Formula & System & Functional & Remark & Incorporation energy per Al (corundum-type α-Al2O3 and HF → monoclinic ZrO2 and H2O) [eV per Al] & Change in vacuum-level discontinuity on dopant incorporation (surface near the dopants minus remote surface) [eV] \\
\hline
slab model of the orthorhombic Pca21 ZrO2 (100) surface (free-standing, 6 cation layers) & polar axis c, 1×2 cell, bare, doped with 1 Al for Zr and 1 F for O per 51 Å² cell, dopants in the second cation layer & PBEsol on r²SCAN+rVV10 geometries & not checked against measurements & -0.668 & 0.29 \\